Relaxed structures from a DFT study of the aqueous cleavage of the Hf-O bond of Hf(OH)3-OHf(OH)3 (a cluster model of HfO2) by HF with H3O⁺; 3 further explicit waters, its parts already together

They can include metastable forms and fragments. Learned potentials proposed many of the starting structures.

An intermediate (1 F, 16 H, 2 Hf and 11 O atoms, charge +1, singlet), relaxed in B3LYP-D4 in a continuum of water:
30
pbc="F F F"
O 1.599 -2.33 0.278
Hf 2.045 -0.136 0.289
O 2.151 2.056 0.091
O 3.926 -0.472 -0.257
O 0.58 -0.018 -0.983
Hf -0.96 1.101 -1.639
O 0.107 2.825 -1.241
O -0.599 0.911 -3.609
O -2.073 -0.897 -1.559
F -2.779 1.963 -1.884
O -1.061 -2.492 0.374
O -1.033 -0.631 2.323
O -1.724 1.215 0.53
O 1.565 -0.024 2.252
H 2.033 -2.91 0.925
H 2.432 2.638 0.813
H 4.295 -0.587 -1.144
H 1.35 2.482 -0.397
H -1.173 1.224 -4.32
H -3.042 -0.9 -1.516
H -1.163 -1.923 1.181
H 0.617 -2.527 0.308
H -1.507 -3.33 0.57
H -1.751 -1.538 -0.867
H -0.315 3.668 -1.022
H -1.453 -0.628 3.196
H -2.657 1.447 0.653
H -1.504 0.532 1.224
H 2.159 -0.287 2.971
H -0.065 -0.429 2.459

An intermediate (1 F, 16 H, 2 Hf and 11 O atoms, charge +1, singlet), relaxed in B3LYP-D4 in a continuum of water:
30
pbc="F F F"
O 0.553 2.12 1.499
Hf -0.409 1.751 -0.273
O 0.143 3.288 -1.416
O -1.733 0.322 0.842
O 0.894 0.352 -0.737
Hf 1.507 -1.311 0.136
O 2.082 0.026 1.928
O 0.917 -2.49 -1.421
O 2.279 -3.086 1.422
F 3.48 -1.276 -0.245
O -1.459 -1.567 -2.369
O -2.202 3.069 0.346
O -0.186 -1.652 1.298
O -1.788 1.003 -1.911
H 0.22 2.686 2.208
H -0.314 4.064 -1.763
H -2.572 0.039 0.447
H 3.103 -3.552 1.205
H 0.96 -3.457 -1.392
H 1.671 -3.746 1.792
H -2.119 4.037 0.32
H 1.539 0.878 1.879
H -0.139 -1.903 2.23
H -1.515 -1.808 -3.306
H 3.011 0.294 2.005
H -2.734 2.855 1.13
H -1.197 -0.525 1.08
H -0.583 -1.922 -2.055
H -1.666 0.024 -2.129
H -1.742 1.486 -2.751

An intermediate (1 F, 16 H, 2 Hf and 11 O atoms, charge +1, singlet), relaxed in B3LYP-D4 in a continuum of water:
30
pbc="F F F"
O 1.266 -1.564 1.78
Hf -0.398 -1.687 0.595
O 0.865 -1.188 -1.177
O 0.223 -3.76 -0.219
O -0.83 0.204 0.94
Hf 0.099 1.918 0.627
O 1.701 1.022 2.019
O 1.538 3.724 0.526
O 1.359 1.287 -0.916
F -0.46 2.985 2.238
O -2.149 0.607 -2.27
O -1.925 -1.729 -1.086
O -1.313 2.632 -0.663
O -1.683 -2.688 1.746
H 1.938 -2.249 1.897
H 0.559 -1.406 -2.071
H 0.146 -4.538 0.358
H 2.31 1.466 -0.906
H 1.379 4.551 1.009
H 1.118 -0.185 -1.162
H -2.055 -0.838 -1.545
H 1.043 -3.872 -0.727
H -3.049 0.817 -2.563
H 2.062 3.946 -0.26
H 1.669 0.014 1.978
H -2.806 -2.052 -0.843
H -1.874 1.368 -1.688
H -1.198 3.454 -1.16
H 2.626 1.282 1.889
H -2.162 -3.521 1.651

The products' complex (1 F, 16 H, 2 Hf and 11 O atoms, charge +1, singlet), relaxed in B3LYP-D4 in a continuum of water:
30
pbc="F F F"
O 0.493 -0.663 -1.906
Hf 1.248 1.027 -1.053
O 1.822 2.016 -2.7
O -0.618 1.806 -0.742
O 1.417 0.145 0.808
Hf -2.447 -1.604 1.086
O -0.86 -2.218 -0.372
O -0.763 -0.46 1.962
O -3.55 -0.832 2.55
F -3.972 -2.206 -0.045
O 2.062 2.894 0.063
O -2.046 -3.368 1.949
O -2.521 0.136 -0.324
O 3.443 0.316 -1.136
H 0.298 -0.754 -2.849
H 2.674 2.295 -3.06
H -0.775 2.681 -0.36
H -0.339 -1.605 -1.001
H -0.957 0.242 2.601
H -3.383 -0.384 3.389
H 2.21 -0.074 1.314
H -1.57 -4.118 1.566
H 2.673 3.501 -0.386
H 2.38 2.804 0.976
H -0.286 -2.968 -0.154
H 4.097 0.772 -1.69
H -3.004 0.05 -1.159
H -1.769 0.813 -0.476
H 0.132 -0.23 1.505
H 3.915 -0.016 -0.356

The products' complex (1 F, 16 H, 2 Hf and 11 O atoms, charge +1, singlet), relaxed in B3LYP-D4 in a continuum of water:
30
pbc="F F F"
O 0.247 -1.949 -0.557
Hf -0.892 -0.589 -1.573
O -1.927 0.965 -2.936
O -1.939 -0.054 0.095
O -2.232 -1.804 -2.442
Hf 1.309 0.547 2.773
O 1.989 0.833 0.656
O 0.69 -1.425 1.912
O -0.635 1.187 1.913
F 3.214 0.021 3.024
O 0.59 -0.203 4.487
O 0.398 -1.066 -3.438
O 1.509 2.43 3.374
O 0.43 0.982 -1.372
H 0.914 -2.514 -0.972
H -1.466 1.769 -3.225
H -1.174 0.683 1.201
H 2.811 0.419 0.353
H 0.099 -1.996 2.426
H 0.345 -1.115 4.692
H -0.819 2.133 1.808
H 0.54 -1.64 0.924
H -0.006 -1.446 -4.235
H -2.741 -0.5 0.402
H 1.37 0.916 -0.158
H 1.075 -0.437 -3.739
H -2.748 -1.771 -3.257
H -2.476 0.673 -3.681
H 0.576 1.747 -1.944
H 0.945 3.205 3.486
